Simulation summary

We ran rev-vdW-DF2 on the band of the Hf-O stretch of OH bonded to Hf (mixed with the bend of OH bonded to Hf; the 2nd highest in wavenumber of 3 such; one mode per cell) at the reacting site before the step Hf-O-H* + GaMe3 → Hf-O-GaMe2* + CH4 (earlier: HfCl4 binds at O-H and loses Cl as HCl, then H2O replaces the grafted group's Cl with OH, releasing HCl (three times)) on low-cristobalite SiO2(101) (single-silanol coverage: 4.9 nm⁻²) (computational cell 1.6 nm² in area) (remark: such values missed their lab check in r2SCAN+rVV10; less sure, as it couples to atoms that were held) and found that its harmonic wavenumber is 609 cm-1.

When the band of the rock of CH2 bonded to C and Ru (mixed with the bend of OH bonded to two Al; twist of CH2 bonded to C and Ru; the 3rd highest in wavenumber of 3 such; one mode per cell) at the reacting site after the step Ru(dmbd)(CO)3 → Ru(dmbd)(CO)2* + CO (dmbd = 2,3-dimethylbutadiene) on α-Al2O3(0001) (hydroxylated, bridging OH: 15.3 nm⁻²) (computational cell 1.4 nm² in area) is calculated with rev-vdW-DF2 (remark: such values missed their lab check in r2SCAN+rVV10; the product may have lower forms), the harmonic wavenumber is 756 cm-1.

When the N–N complex (N_i–N_i) in wurtzite AlN in P63mc, No. 186 (charge 0, C1 symmetry, local vibrational mode: the highest of 3, mainly a stretch of N-N) is calculated with PBEsol at r2SCAN's lattice, the harmonic wavenumber is 1493 cm-1.

We ran r2SCAN+rVV10 on the band of the Mo-C stretch of C bonded to three Mo and O (one mode per cell) at the reacting site after the step Ru(dmbd)(CO)3 → Ru(dmbd)(CO)2* + CO* (dmbd = 2,3-dimethylbutadiene) on clean Mo(110) (computational cell 1.1 nm² in area) (remark: such values missed their lab check in r2SCAN+rVV10; the product may have lower forms) and found that its harmonic wavenumber is 413 cm-1 and its harmonic wavenumber with D in place of H is 413 cm-1.